Calculated properties

Calculations on the recoil ejection of O from the surface of reconstructed bare β-Ga$_{2}$O$_{3}$(010) (O atom 1.53 Å below the topmost atom, with 3 O-Ga bonds to the surface, 8.658 eV recoil along the outward surface normal, 1.37 nm² cell, 0 K, single trajectory) with r²SCAN molecular dynamics yield a local magnetic moment in the atomic spheres of the O at 5.49 fs of 0.00 μ_B, a local magnetic moment in the atomic spheres of the O at 12.27 fs of 0.00 μ_B, a local magnetic moment in the atomic spheres of the O at 21.73 fs of 0.59 μ_B, a local magnetic moment in the atomic spheres of the O at 36.92 fs of 0.78 μ_B, a local magnetic moment in the atomic spheres of the O at 56.79 fs of 1.27 μ_B and a local magnetic moment in the atomic spheres of the O at 77.79 fs of 1.37 μ_B. With r²SCAN molecular dynamics, we obtain for the recoil ejection of O from the surface of bare rutile-type SnO$_{2}$(110) (kick 50° from the outward normal at a random open azimuth to the outermost O, which has 2 O-Sn bonds to the surface, 1.29 nm² cell at 0 K, single trajectory after a 7.515 eV recoil) a local magnetic moment in the atomic spheres of the O at 9.06 fs of 0.00 μ_B, a local magnetic moment in the atomic spheres of the O at 20.76 fs of 0.94 μ_B, a local magnetic moment in the atomic spheres of the O at 39.56 fs of 1.44 μ_B, a local magnetic moment in the atomic spheres of the O at 63.69 fs of 1.51 μ_B and a local magnetic moment in the atomic spheres of the O at 93.25 fs of 1.56 μ_B.